Relaxed structures from a DFT study of Ir(CH2CHCH2)2 adsorbed on Ir(100)

They can include metastable forms and reference structures, such as a clean host or a free molecule. Learned potentials proposed many of the starting structures, and made any amorphous part.

A slab (C6H10Ir81), relaxed in rev-vdW-DF2 with the first 48 atoms held:
97
Lattice="10.9144 0 0 0 10.9144 0 0 0 25" pbc="T T F"
Ir 0 0 6
Ir 2.729 0 6
Ir 5.457 0 6
Ir 8.186 0 6
Ir 0 2.729 6
Ir 2.729 2.729 6
Ir 5.457 2.729 6
Ir 8.186 2.729 6
Ir 0 5.457 6
Ir 2.729 5.457 6
Ir 5.457 5.457 6
Ir 8.186 5.457 6
Ir 0 8.186 6
Ir 2.729 8.186 6
Ir 5.457 8.186 6
Ir 8.186 8.186 6
Ir 1.364 1.364 7.929
Ir 4.093 1.364 7.929
Ir 6.822 1.364 7.929
Ir 9.55 1.364 7.929
Ir 1.364 4.093 7.929
Ir 4.093 4.093 7.929
Ir 6.822 4.093 7.929
Ir 9.55 4.093 7.929
Ir 1.364 6.822 7.929
Ir 4.093 6.822 7.929
Ir 6.822 6.822 7.929
Ir 9.55 6.822 7.929
Ir 1.364 9.55 7.929
Ir 4.093 9.55 7.929
Ir 6.822 9.55 7.929
Ir 9.55 9.55 7.929
Ir 0 0 9.859
Ir 2.729 0 9.859
Ir 5.457 0 9.859
Ir 8.186 0 9.859
Ir 0 2.729 9.859
Ir 2.729 2.729 9.859
Ir 5.457 2.729 9.859
Ir 8.186 2.729 9.859
Ir 0 5.457 9.859
Ir 2.729 5.457 9.859
Ir 5.457 5.457 9.859
Ir 8.186 5.457 9.859
Ir 0 8.186 9.859
Ir 2.729 8.186 9.859
Ir 5.457 8.186 9.859
Ir 8.186 8.186 9.859
Ir 1.364 1.352 11.794
Ir 4.093 1.364 11.801
Ir 6.822 1.377 11.794
Ir 9.55 1.364 11.797
Ir 1.357 4.082 11.801
Ir 4.081 4.104 11.832
Ir 6.809 4.102 11.816
Ir 9.545 4.098 11.819
Ir 1.371 6.809 11.836
Ir 4.093 6.822 11.837
Ir 6.815 6.835 11.836
Ir 9.55 6.822 11.844
Ir 1.377 9.541 11.816
Ir 4.105 9.539 11.832
Ir 9.555 9.546 11.818
Ir 6.829 9.561 11.801
Ir 0.002 0.005 13.629
Ir 5.468 0.045 13.623
Ir 8.198 0.031 13.621
Ir 2.718 2.684 13.623
Ir 5.454 2.732 13.631
Ir 8.184 2.724 13.629
Ir 10.903 2.698 13.621
Ir 8.159 5.438 13.635
Ir 0.027 8.205 13.635
Ir 2.732 10.912 13.631
Ir 5.457 5.438 13.705
Ir 10.901 5.449 13.687
Ir 2.729 8.205 13.706
Ir 8.2 8.194 13.686
Ir 2.599 5.307 13.835
Ir 5.587 8.335 13.835
Ir 4.092 6.821 15.277
C 0.415 5.475 15.775
C 7.773 8.17 15.775
C 1.864 5.177 15.946
C 6.323 8.463 15.947
H 2.075 4.112 16.115
H 6.108 9.527 16.118
H 10.677 4.696 16.198
H 0.134 6.47 16.153
H 8.059 7.178 16.154
H 8.422 8.954 16.196
C 2.738 6.086 16.724
C 5.452 7.549 16.723
H 5.965 6.669 17.141
H 2.227 6.965 17.149
H 3.351 5.574 17.481
H 4.841 8.057 17.485

A slab (C6H10Ir81), relaxed in rev-vdW-DF2 with the first 48 atoms held:
97
Lattice="10.9144 0 0 0 10.9144 0 0 0 25" pbc="T T F"
Ir 0 0 6
Ir 2.729 0 6
Ir 5.457 0 6
Ir 8.186 0 6
Ir 0 2.729 6
Ir 2.729 2.729 6
Ir 5.457 2.729 6
Ir 8.186 2.729 6
Ir 0 5.457 6
Ir 2.729 5.457 6
Ir 5.457 5.457 6
Ir 8.186 5.457 6
Ir 0 8.186 6
Ir 2.729 8.186 6
Ir 5.457 8.186 6
Ir 8.186 8.186 6
Ir 1.364 1.364 7.929
Ir 4.093 1.364 7.929
Ir 6.822 1.364 7.929
Ir 9.55 1.364 7.929
Ir 1.364 4.093 7.929
Ir 4.093 4.093 7.929
Ir 6.822 4.093 7.929
Ir 9.55 4.093 7.929
Ir 1.364 6.822 7.929
Ir 4.093 6.822 7.929
Ir 6.822 6.822 7.929
Ir 9.55 6.822 7.929
Ir 1.364 9.55 7.929
Ir 4.093 9.55 7.929
Ir 6.822 9.55 7.929
Ir 9.55 9.55 7.929
Ir 0 0 9.859
Ir 2.729 0 9.859
Ir 5.457 0 9.859
Ir 8.186 0 9.859
Ir 0 2.729 9.859
Ir 2.729 2.729 9.859
Ir 5.457 2.729 9.859
Ir 8.186 2.729 9.859
Ir 0 5.457 9.859
Ir 2.729 5.457 9.859
Ir 5.457 5.457 9.859
Ir 8.186 5.457 9.859
Ir 0 8.186 9.859
Ir 2.729 8.186 9.859
Ir 5.457 8.186 9.859
Ir 8.186 8.186 9.859
Ir 1.363 1.356 11.848
Ir 4.09 1.358 11.816
Ir 6.818 1.366 11.806
Ir 9.553 1.367 11.832
Ir 4.092 4.092 11.804
Ir 6.827 4.096 11.805
Ir 1.369 6.829 11.826
Ir 4.104 6.826 11.796
Ir 6.823 6.815 11.797
Ir 9.553 6.816 11.82
Ir 1.362 9.552 11.829
Ir 4.095 9.552 11.814
Ir 6.815 9.558 11.804
Ir 9.547 9.56 11.816
Ir 1.35 4.104 11.856
Ir 9.565 4.106 11.854
Ir 5.454 0.002 13.636
Ir 8.161 0.003 13.633
Ir 2.758 2.732 13.634
Ir 5.459 2.733 13.632
Ir 8.159 2.734 13.631
Ir 2.768 5.459 13.623
Ir 5.464 5.454 13.63
Ir 8.171 5.462 13.641
Ir 5.479 8.181 13.626
Ir 8.163 8.19 13.619
Ir 10.811 8.203 13.649
Ir 0 2.729 13.689
Ir 0.026 5.539 13.741
Ir 2.839 8.175 13.679
Ir 2.739 10.889 13.704
Ir 10.896 0.064 13.815
Ir 1.293 9.277 15.4
C 0.02 2.338 15.768
C 0.224 6.157 15.808
C 10.804 0.86 15.884
H 9.782 0.545 16.145
H 10.131 6.447 16.142
H 0.969 2.723 16.169
H 10.074 2.886 16.182
H 2.283 6.793 16.201
H 0.491 5.182 16.256
C 1.25 7.155 16.258
C 0.941 0.086 16.599
H 1.897 0.63 16.666
C 0.99 8.194 17.202
H 10.882 8.332 17.574
H 0.613 10.668 17.595
H 1.773 8.472 17.916

A slab (C6H10Ir81), relaxed in rev-vdW-DF2 with the first 48 atoms held:
97
Lattice="10.9144 0 0 0 10.9144 0 0 0 25" pbc="T T F"
Ir 0 0 6
Ir 2.729 0 6
Ir 5.457 0 6
Ir 8.186 0 6
Ir 0 2.729 6
Ir 2.729 2.729 6
Ir 5.457 2.729 6
Ir 8.186 2.729 6
Ir 0 5.457 6
Ir 2.729 5.457 6
Ir 5.457 5.457 6
Ir 8.186 5.457 6
Ir 0 8.186 6
Ir 2.729 8.186 6
Ir 5.457 8.186 6
Ir 8.186 8.186 6
Ir 1.364 1.364 7.929
Ir 4.093 1.364 7.929
Ir 6.822 1.364 7.929
Ir 9.55 1.364 7.929
Ir 1.364 4.093 7.929
Ir 4.093 4.093 7.929
Ir 6.822 4.093 7.929
Ir 9.55 4.093 7.929
Ir 1.364 6.822 7.929
Ir 4.093 6.822 7.929
Ir 6.822 6.822 7.929
Ir 9.55 6.822 7.929
Ir 1.364 9.55 7.929
Ir 4.093 9.55 7.929
Ir 6.822 9.55 7.929
Ir 9.55 9.55 7.929
Ir 0 0 9.859
Ir 2.729 0 9.859
Ir 5.457 0 9.859
Ir 8.186 0 9.859
Ir 0 2.729 9.859
Ir 2.729 2.729 9.859
Ir 5.457 2.729 9.859
Ir 8.186 2.729 9.859
Ir 0 5.457 9.859
Ir 2.729 5.457 9.859
Ir 5.457 5.457 9.859
Ir 8.186 5.457 9.859
Ir 0 8.186 9.859
Ir 2.729 8.186 9.859
Ir 5.457 8.186 9.859
Ir 8.186 8.186 9.859
Ir 1.37 1.356 11.836
Ir 4.087 1.358 11.839
Ir 6.812 1.381 11.836
Ir 9.543 1.375 11.826
Ir 1.383 4.072 11.842
Ir 4.102 4.077 11.841
Ir 6.838 4.109 11.802
Ir 9.561 4.087 11.824
Ir 1.371 6.818 11.821
Ir 4.081 6.832 11.824
Ir 6.821 6.831 11.793
Ir 9.557 6.814 11.791
Ir 1.343 9.533 11.792
Ir 4.084 9.555 11.828
Ir 6.81 9.567 11.814
Ir 9.536 9.551 11.796
Ir 2.732 5.442 13.645
Ir 0.001 5.457 13.638
Ir 5.467 5.501 13.623
Ir 8.204 5.491 13.617
Ir 5.48 8.195 13.627
Ir 8.186 8.185 13.624
Ir 10.877 8.173 13.62
Ir 8.182 10.901 13.628
Ir 10.877 10.897 13.617
Ir 0.016 2.722 13.651
Ir 2.745 2.695 13.727
Ir 8.184 2.747 13.688
Ir 2.726 8.134 13.693
Ir 2.643 10.852 13.727
Ir 5.467 10.91 13.694
Ir 5.522 2.809 13.769
Ir 4.154 1.359 15.458
C 2.523 9.754 15.549
H 2.65 8.591 15.569
C 7.623 2.863 15.745
C 6.209 3.332 15.801
H 6.131 4.437 15.8
H 1.513 9.915 15.952
H 7.748 1.854 16.166
H 8.341 3.568 16.192
C 3.606 10.361 16.362
H 4.529 9.776 16.453
C 5.234 2.67 16.698
H 4.498 3.364 17.137
C 3.372 0.513 17.275
H 2.349 0.879 17.42
H 5.706 2.058 17.484
H 4.035 0.636 18.134

A slab (C6H10Ir81), relaxed in rev-vdW-DF2 with the first 48 atoms held:
97
Lattice="10.9144 0 0 0 10.9144 0 0 0 25" pbc="T T F"
Ir 0 0 6
Ir 2.729 0 6
Ir 5.457 0 6
Ir 8.186 0 6
Ir 0 2.729 6
Ir 2.729 2.729 6
Ir 5.457 2.729 6
Ir 8.186 2.729 6
Ir 0 5.457 6
Ir 2.729 5.457 6
Ir 5.457 5.457 6
Ir 8.186 5.457 6
Ir 0 8.186 6
Ir 2.729 8.186 6
Ir 5.457 8.186 6
Ir 8.186 8.186 6
Ir 1.364 1.364 7.929
Ir 4.093 1.364 7.929
Ir 6.822 1.364 7.929
Ir 9.55 1.364 7.929
Ir 1.364 4.093 7.929
Ir 4.093 4.093 7.929
Ir 6.822 4.093 7.929
Ir 9.55 4.093 7.929
Ir 1.364 6.822 7.929
Ir 4.093 6.822 7.929
Ir 6.822 6.822 7.929
Ir 9.55 6.822 7.929
Ir 1.364 9.55 7.929
Ir 4.093 9.55 7.929
Ir 6.822 9.55 7.929
Ir 9.55 9.55 7.929
Ir 0 0 9.859
Ir 2.729 0 9.859
Ir 5.457 0 9.859
Ir 8.186 0 9.859
Ir 0 2.729 9.859
Ir 2.729 2.729 9.859
Ir 5.457 2.729 9.859
Ir 8.186 2.729 9.859
Ir 0 5.457 9.859
Ir 2.729 5.457 9.859
Ir 5.457 5.457 9.859
Ir 8.186 5.457 9.859
Ir 0 8.186 9.859
Ir 2.729 8.186 9.859
Ir 5.457 8.186 9.859
Ir 8.186 8.186 9.859
Ir 1.365 1.364 11.844
Ir 4.099 1.351 11.836
Ir 6.821 1.364 11.837
Ir 9.544 1.377 11.836
Ir 1.37 4.088 11.819
Ir 4.105 4.084 11.816
Ir 6.833 4.082 11.832
Ir 9.557 4.104 11.801
Ir 1.364 6.822 11.797
Ir 4.093 6.809 11.794
Ir 6.822 6.821 11.801
Ir 9.55 6.834 11.794
Ir 4.086 9.539 11.801
Ir 1.359 9.555 11.819
Ir 6.81 9.561 11.832
Ir 9.538 9.559 11.816
Ir 2.756 2.748 13.635
Ir 0.012 5.488 13.621
Ir 2.73 5.462 13.629
Ir 5.461 5.454 13.631
Ir 8.197 5.502 13.623
Ir 5.447 8.14 13.622
Ir 2.717 8.155 13.621
Ir 8.182 8.189 13.631
Ir 10.913 8.181 13.629
Ir 10.888 10.895 13.636
Ir 0.014 2.737 13.687
Ir 5.458 2.748 13.706
Ir 2.715 10.906 13.687
Ir 8.185 10.896 13.705
Ir 8.315 2.878 13.834
Ir 5.328 10.763 13.835
Ir 6.82 1.364 15.276
C 3.147 0.018 15.776
C 10.496 2.713 15.776
C 9.046 3.01 15.946
C 4.596 10.63 15.947
H 8.835 4.076 16.113
H 4.804 9.564 16.114
H 2.87 1.014 16.152
H 10.776 1.718 16.153
H 0.233 3.492 16.199
H 2.493 10.155 16.2
C 5.471 0.621 16.726
C 8.173 2.103 16.724
H 8.683 1.225 17.151
H 4.962 1.498 17.156
H 6.088 0.106 17.478
H 7.558 2.616 17.48

A slab (C6H10Ir81), relaxed in rev-vdW-DF2 with the first 48 atoms held:
97
Lattice="10.9144 0 0 0 10.9144 0 0 0 25" pbc="T T F"
Ir 0 0 6
Ir 2.729 0 6
Ir 5.457 0 6
Ir 8.186 0 6
Ir 0 2.729 6
Ir 2.729 2.729 6
Ir 5.457 2.729 6
Ir 8.186 2.729 6
Ir 0 5.457 6
Ir 2.729 5.457 6
Ir 5.457 5.457 6
Ir 8.186 5.457 6
Ir 0 8.186 6
Ir 2.729 8.186 6
Ir 5.457 8.186 6
Ir 8.186 8.186 6
Ir 1.364 1.364 7.929
Ir 4.093 1.364 7.929
Ir 6.822 1.364 7.929
Ir 9.55 1.364 7.929
Ir 1.364 4.093 7.929
Ir 4.093 4.093 7.929
Ir 6.822 4.093 7.929
Ir 9.55 4.093 7.929
Ir 1.364 6.822 7.929
Ir 4.093 6.822 7.929
Ir 6.822 6.822 7.929
Ir 9.55 6.822 7.929
Ir 1.364 9.55 7.929
Ir 4.093 9.55 7.929
Ir 6.822 9.55 7.929
Ir 9.55 9.55 7.929
Ir 0 0 9.859
Ir 2.729 0 9.859
Ir 5.457 0 9.859
Ir 8.186 0 9.859
Ir 0 2.729 9.859
Ir 2.729 2.729 9.859
Ir 5.457 2.729 9.859
Ir 8.186 2.729 9.859
Ir 0 5.457 9.859
Ir 2.729 5.457 9.859
Ir 5.457 5.457 9.859
Ir 8.186 5.457 9.859
Ir 0 8.186 9.859
Ir 2.729 8.186 9.859
Ir 5.457 8.186 9.859
Ir 8.186 8.186 9.859
Ir 1.362 1.375 11.81
Ir 6.82 1.367 11.828
Ir 9.55 1.365 11.823
Ir 1.365 4.094 11.808
Ir 4.092 4.088 11.815
Ir 6.821 4.095 11.808
Ir 9.555 4.097 11.806
Ir 1.363 6.817 11.806
Ir 4.094 6.823 11.817
Ir 6.817 6.826 11.816
Ir 9.551 6.822 11.81
Ir 1.373 9.553 11.821
Ir 4.101 9.556 11.831
Ir 9.549 9.556 11.828
Ir 4.1 1.345 11.852
Ir 6.808 9.553 11.85
Ir 0.025 0.004 13.632
Ir 0.002 2.734 13.636
Ir 2.724 2.734 13.637
Ir 5.459 2.751 13.636
Ir 8.195 2.76 13.625
Ir 0.001 5.458 13.635
Ir 2.724 5.451 13.63
Ir 5.457 5.458 13.634
Ir 8.187 5.46 13.634
Ir 2.714 8.151 13.649
Ir 8.196 8.164 13.636
Ir 10.911 8.18 13.631
Ir 2.717 0.01 13.688
Ir 8.197 0.013 13.668
Ir 5.454 8.157 13.691
Ir 5.497 0.007 13.818
Ir 3.994 9.561 15.529
C 7.896 0.185 15.742
C 6.413 0.174 15.861
H 8.36 1.125 16.075
H 5.995 1.147 16.156
H 1.401 8.96 16.162
H 8.385 10.231 16.206
H 3.178 7.074 16.334
H 6.454 9.047 16.557
C 5.802 9.934 16.559
C 2.135 9.581 16.687
C 3.784 7.81 16.87
H 1.777 10.571 16.977
H 4.708 7.423 17.307
C 3.186 8.971 17.432
H 5.499 10.18 17.591
H 3.631 9.476 18.293

A slab (C6H10Ir81), relaxed in rev-vdW-DF2 with the first 48 atoms held:
97
Lattice="10.9144 0 0 0 10.9144 0 0 0 25" pbc="T T F"
Ir 0 0 6
Ir 2.729 0 6
Ir 5.457 0 6
Ir 8.186 0 6
Ir 0 2.729 6
Ir 2.729 2.729 6
Ir 5.457 2.729 6
Ir 8.186 2.729 6
Ir 0 5.457 6
Ir 2.729 5.457 6
Ir 5.457 5.457 6
Ir 8.186 5.457 6
Ir 0 8.186 6
Ir 2.729 8.186 6
Ir 5.457 8.186 6
Ir 8.186 8.186 6
Ir 1.364 1.364 7.929
Ir 4.093 1.364 7.929
Ir 6.822 1.364 7.929
Ir 9.55 1.364 7.929
Ir 1.364 4.093 7.929
Ir 4.093 4.093 7.929
Ir 6.822 4.093 7.929
Ir 9.55 4.093 7.929
Ir 1.364 6.822 7.929
Ir 4.093 6.822 7.929
Ir 6.822 6.822 7.929
Ir 9.55 6.822 7.929
Ir 1.364 9.55 7.929
Ir 4.093 9.55 7.929
Ir 6.822 9.55 7.929
Ir 9.55 9.55 7.929
Ir 0 0 9.859
Ir 2.729 0 9.859
Ir 5.457 0 9.859
Ir 8.186 0 9.859
Ir 0 2.729 9.859
Ir 2.729 2.729 9.859
Ir 5.457 2.729 9.859
Ir 8.186 2.729 9.859
Ir 0 5.457 9.859
Ir 2.729 5.457 9.859
Ir 5.457 5.457 9.859
Ir 8.186 5.457 9.859
Ir 0 8.186 9.859
Ir 2.729 8.186 9.859
Ir 5.457 8.186 9.859
Ir 8.186 8.186 9.859
Ir 1.369 1.363 11.808
Ir 4.094 1.365 11.808
Ir 6.816 1.371 11.808
Ir 9.549 1.355 11.818
Ir 1.365 4.089 11.826
Ir 4.096 4.09 11.812
Ir 6.825 4.091 11.83
Ir 9.552 4.09 11.827
Ir 1.362 6.817 11.822
Ir 4.092 6.819 11.814
Ir 6.815 6.803 11.816
Ir 9.542 6.835 11.837
Ir 1.357 9.547 11.837
Ir 4.091 9.55 11.816
Ir 9.563 9.544 11.825
Ir 6.826 9.552 11.817
Ir 2.737 0.006 13.635
Ir 5.452 0.003 13.632
Ir 0.004 2.704 13.636
Ir 2.731 2.725 13.64
Ir 5.454 2.726 13.639
Ir 8.182 2.711 13.636
Ir 2.748 5.451 13.639
Ir 5.447 5.454 13.644
Ir 2.743 8.181 13.636
Ir 5.46 8.185 13.631
Ir 0.027 0.029 13.684
Ir 8.164 0.013 13.677
Ir 10.904 5.45 13.669
Ir 8.198 5.463 13.695
Ir 8.16 8.208 13.669
Ir 0.015 8.143 13.784
Ir 9.503 9.637 15.454
C 8.866 5.648 15.727
C 10.327 5.939 15.693
C 10.778 7.366 15.768
H 8.635 4.676 16.183
H 8.254 6.449 16.172
H 0.853 7.492 16.227
H 0.034 5.246 16.282
H 10.025 7.952 16.413
H 9.051 1.201 16.622
H 0.5 0.353 16.852
H 7.171 10.442 16.864
C 9.246 0.191 16.992
C 8.193 10.145 17.109
C 10.579 10.611 17.101
H 8.281 9.338 17.844
H 10.805 9.817 17.821
